Crystal  System  Method  Remark  Result
H_i in low-density a-InGaZnO4 (ρ = 5.24 g/cm³)  168-atom sample no. 1  HSE06 + transition-state theory with r²SCAN prefactors  a learned potential made the glass; the activation energy is too high, to judge by measurements  lg(D / cm² s⁻¹) at 100 °C, Fermi level at E_C, with trapping at charge -1 -17.5; lg(D / cm² s⁻¹) at 200 °C, Fermi level at E_C, with trapping at charge -1 -14.1; lg(D / cm² s⁻¹) at 300 °C, Fermi level at E_C, with trapping at charge -1 -11.9; lg(D / cm² s⁻¹) at 400 °C, Fermi level at E_C, with trapping at charge -1 -10.3
OH-terminated α-cristobalite SiO2(101) bearing 4.9 single Si–OH groups per square nanometer  C atom (in C10H18HfNO; bonded to H, O and 2 C) of the adsorbed product of the step O-Hf(C5H5)(NMe2)2* + iPrOH → O-Hf(C5H5)(NMe2)(OiPr)* + HNMe2 (earlier: HfCp(NMe2)3 binds at O-H and loses NMe2 as HNMe2), coverage 0.61 per nm²  PBEsol ΔSCF on r²SCAN+rVV10 geometries  its lab check passed, but had no case like this; the product may have lower forms  C 1s BE (vs. E_vac of the adsorbate-free surface, one-point calibration to experiment) 291.89 eV